Simulation summary

## orthorhombic Ag4GaSn intermetallic (Imma, orthorhombic)
r2SCAN meta-GGA results
average volume of silver atoms by Bader partitioning: 18.5 Å³
average volume of gallium atoms by Bader partitioning: 16.0 Å³
average volume of tin atoms by Bader partitioning: 22.3 Å³

## orthorhombic SiSeS (Ima2, orthorhombic)
r2SCAN+rVV10 results
average volume of silicon atoms by Bader partitioning: 6.9 Å³
average volume of selenium atoms by Bader partitioning: 37.9 Å³
average volume of sulfur atoms by Bader partitioning: 33.9 Å³